MACE-MPA-0+D3(BJ) (machine-learned potential) predicts that B$_3$P$_2$As [No. 119] (+0.5% uniaxial deformation along [100]) has a mean atomic volume of 12.1 Å³ per atom.
DFT (LDA) predicts that Zn$_6$CuO$_7$ [No. 44] (remark: doubtful) has a mean atomic volume of 11.2 Å³ per atom.
DFT-PBE gives Sr2HfTiO6 [P4mm] a density ρ of 6.223 g/cm³, a mean nearest-neighbor separation of 2.143 angstrom, a lattice constant a of 4.053 angstrom, a cell length c of 8.082 angstrom and a minimum distance from Ti to any other atom of 1.877 angstrom.
HSE06@PBE predicts that a sheet of InSbTe3 (remark: doubtful) has an ionisation energy of 5.11 eV.
DFT (LDA) predicts that wurtzite indium antimonide (+2% (0001) biaxial strain, out-of-plane dimension fixed) has a strain-induced change in total energy of 8.751 meV atom⁻¹ and an average of the two in-plane principal stresses (tension taken as positive) of 2.016 GPa.
DFT-r2SCAN gives ZrTiMo2Si4 [Pmm2] (+1% uniaxial strain along [001]) a mean atomic volume of 15.8 Å³ per atom.
DFT-PBEsol predicts that Al$_2$Mn$_3$La$_3$C$_2$ [No. 115] (at p = 12 GPa) has a lattice constant a of 4.313 angstrom, a cell length c of 8.870 angstrom, a density ρ of 6.636 g/cm³, a mean nearest-neighbor separation of 2.246 angstrom, a shortest Mn–neighbor distance in the first coordination shell of 1.774 angstrom and a longest Mn–neighbour distance in the first coordination sphere of 2.166 angstrom.
PBE+D3 gives Al$_4$Te$_2$SeS [No. 156] ((0001)-plane biaxial strain: -3%) a strain-induced change in total energy of 15.74 meV atom⁻¹ and an average of the two in-plane principal stresses (tension taken as positive) of -3.224 GPa.